Computed values

With DFT (r2SCAN), we obtain for Ga₃La₃Si (#44) a bulk modulus B of 60 GPa. With r2SCAN+rVV10, we obtain for AgP₃Se₆ (#5) a bulk modulus B of 25 GPa. With DFT (r2SCAN), we obtain for Pt₄Sb₄Zr₃ (#121) a bulk modulus B of 123 GPa. With DFT (r2SCAN), we obtain for Cu₆MgO₈ (#225) a bulk modulus B of 149 GPa. With DFT (r2SCAN), we obtain for La₂RhSi₂ (#12) a bulk modulus B of 79 GPa. With DFT (r2SCAN), we obtain for Ca₇N₉Si₂Ta (#11) a bulk modulus B of 109 GPa. Calculations on Ir₂SeTe₃Y₆ (#12) with r2SCAN+rVV10 yield a bulk modulus B of 72 GPa. With DFT (r2SCAN), we obtain for AgLaO (#129) a bulk modulus B of 63 GPa.